DFT results

AuSn2P (R-3m) was studied in DFT-r2SCAN, where its atomic volume equals 22.1 Å³/atom.
Sr4GeTeBr2 (P2/m) was studied in r²SCAN with spin–orbit coupling, where its VB spin splitting equals 0.00 meV, its spin-splitting coefficient α_VB equals 0.00 eV Å, its SOC-induced conduction-band spin splitting equals 0.00 meV and its spin-splitting coefficient α for conduction electrons equals 0.00 eV Å.
monoclinic C14H12BBrN2O2 (C2/m) was studied in r²SCAN+rVV10, where its number of 2p electrons per carbon atom in filled states equals 2.8, its DOS-weighted average of E − E_VBM over occupied C 2p states equals -4.52 eV, its number of 1s electrons per hydrogen atom in filled states equals 0.7, its DOS-weighted average of E − E_VBM over occupied H 1s states equals -5.69 eV, its number of 2p electrons per boron atom in filled states equals 1.3 and its DOS-weighted average of E − E_VBM over occupied B 2p states equals -4.09 eV.
Within DFT-r2SCAN, TaMnRuAl (P4mm) is found to have a calculated E_gap with SO coupling of 0.00 eV.
Within DFT-r2SCAN, tetragonal Sc5P4S (I4/m) is found to have a plasma energy ħω_p of 3.62 eV, a Fermi velocity v_F (rms) of 7.03 ×10⁵ m/s, a ρ_0 × λ of 26.7 ×10⁻¹⁶ Ω m², a plasma frequency along the direction where it is lowest of 3.55 eV, a maximum plasma energy ħω_p of 3.75 eV and a ρλ product along the best axis of 24.6 ×10⁻¹⁶ Ω m².
Within DFT-r2SCAN, monoclinic Tl2Pb2O3 (C2/c) is found to have a conduction-band effective mass normal to the (001) plane of 0.25 m0, a m_e*[010] of 0.49 m0 and an electron effective mass m_e* along the a direction of 1.5 m0.
Within DFT-r2SCAN, cubic CaAgAuIn (F-43m) is found to have an electronic density of states N(E_F) with SO coupling of 0.38 per eV per atom.
Within r²SCAN shifted to the HSE06 gap, orthorhombic ZnGaON (Pmc21) is found to have a calculated energy difference ΔE (absorption onset minus band gap) of 0.05 eV, a direct absorption onset at α = 10 μm⁻¹ of 3.57 eV, a coefficient of direct absorption for 589 nm light of 0.00 per μm and an ideal solar cell efficiency for a 0.5 μm thick absorber with direct absorption only of 8.5 %.
monoclinic NaInGe2Cl6 (C2/c) was studied in r²SCAN+rVV10, where its In NQCC (absolute value) equals 73.6 MHz, its position of the highest-frequency peak in the indium NQR spectrum equals 11.9 MHz, its zz component of the Ge electric-field-gradient tensor in its principal axis system equals -10.2 ×10²¹ V/m², its germanium electric field gradient (EFG) asymmetry parameter equals 0.33, its Ge NQCC (absolute value) equals 48.2 MHz and its position of the highest-frequency peak in the germanium NQR spectrum equals 7.97 MHz.
Within DFT-HSE06, Ag4NiTeO6 (P-1) is found to have a calculated direct gap E_g^dir of 1.58 eV and a calculated E_gap with SO coupling of 1.46 eV.
Within DFT-r2SCAN, hexagonal LuV6Sn6 (P6/mmm) is found to have a number of 5s electrons per tin atom in filled states of 1.4, a mean energy of the filled tin 5s states measured from the Fermi level of -7.72 eV, a number of 5p electrons per tin atom in filled states of 2.9 and a mean energy of the filled tin 5p states measured from the Fermi level of -3.06 eV.
Within DFT-r2SCAN, triclinic Cs3Ga3V4O16 (P-1) is found to have an electronic band gap at the r2SCAN level without SOC of 3.19 eV.